DFT results

monoclinic Ag3 Cl8 K1 Zn2 (space group #11)
functional: r²SCAN+U, scaled to measurement
energy of Mn²⁺'s emission from r2SCAN+U: 2.32 eV